{"formula": "strontium monoxide", "sg": "No. 225", "case": "cleavage fracture on (211) planes, cleavage across an interplanar gap of 1.05 Å, exposing Sr and O atoms on each side", "xc": "DFT (r2SCAN)", "number of broken bonds per unit area [per nm²]": 24.5, "longitudinal modulus along the plane normal [GPa]": 172}
{"formula": "VC", "sg": "Fm-3m", "case": "cleavage on the (110) plane, cut between atomic planes 1.47 Å apart, with V and C outermost on both sides", "xc": "DFT (r2SCAN)", "number of broken bonds per unit area [per nm²]": 32.9}